First-principles data

1. Ba₇HfSn₆O₂₁ [No. 148]: r2SCAN mean electron mass 0.27 electron masses
2. vacancy-ordered double perovskite Cs₂HfBr₆: r2SCAN+rVV10 mean electron mass 1.77 electron masses